First-principles data

* substitutional N at the O site in amorphous InGaZnO4 quenched at 3 K/ps, O site, pre-defect bonds 1.84/1.86 Å to Ga and 2.20 Å to In, E_F = E_C, vs. ½N2 and ½O2: HISS (remark: a learned potential made the glass; not checked against measurements, and a related check on crystals missed; one site in one model; includes a lasting rearrangement of the glass) formation energy (charge +1) 6.67 eV
* chemisorbed H atom on cyclopentadienyl-modified Ru(10-15) (2.4 ligands/nm²), cell cross-section 1.69 nm^2: RPBE//rev-vdW-DF2 (remark: the same calculation in rev-vdW-DF2 missed its lab check on clean surfaces; the search may have missed a lower arrangement of the layer) formation energy (against H2(g)) -0.40 eV
* NBN adsorbed on Mo(110): r2SCAN+rVV10//rev-vdW-DF2 (remark: the same calculation in rev-vdW-DF2 missed its lab check) formation energy (against NH3(g), BH3(g) and H2(g)) -3.12 eV
* H adatom on Rh(111) already carrying 23.8 B atoms/nm², cell cross-section 1.01 nm^2: rev-vdW-DF2 (remark: this method missed its lab check on clean surfaces; the surface itself rearranges; the layer rearranges into a lower form than its reference; the layer has a lower arrangement that the search missed) formation energy (against H2(g)) -0.71 eV, change in adsorption energy from the clean surface (positive if weaker) -0.19 eV